First-principles data

At the r²SCAN level, an In atom (bonded to 5 O; to 4 O without the defect; 3.06 Å from the defect) at interstitial H (charge +1; as a hydroxyl; nearest metals Zn at 2.6 Å, Zn at 2.6 Å and In at 3.1 Å) in reduced-density amorphous InGaZnO4 (ρ = 4.75 g cm⁻³) (remark: not checked against measurements; a learned potential made the glass; without the cell's charged background, about 0.2 eV higher per unit of positive charge; with the core hole its sign may differ) shows an initial-state In 1s binding-energy shift (relative to its element's mean in the defect-free film) of 0.22 eV and an initial-state In 1s binding-energy shift (relative to the same atom without the defect) of 0.36 eV.